Simulation summary

Crystal, Symmetry, Case, Functional, Remark, Result
FeB-type NiY, -, "(010) face, 10.3 Å thick layer", DFT (PBEsol), -, calculated energy band gap 0.00 eV
CdFeCl4, C2/m, "sheet, 1 layer", rev-vdW-DF2, -, vacuum work function 5.72 eV
cuprostibite (dicopper antimonide), -, "neutral copper vacancy (9-fold site), in the antimony-rich limit, using a cell of 24 atoms", DFT (PBE), -, E_f 0.11 eV
monoclinic cobalt gallium arsenide (Co2GaAs), P2_1, -, DFT (PBE), doubtful, G_Hill 65.09 GPa; E_Hill 169.3 GPa; Poisson's ratio (Voigt–Reuss–Hill average) 0.301; polycrystalline longitudinal elastic wave velocity vl 5.140 km s⁻¹; transverse sound velocity vt of the polycrystalline aggregate 2.744 km s⁻¹; Debye temperature derived from elastic moduli 392.1 K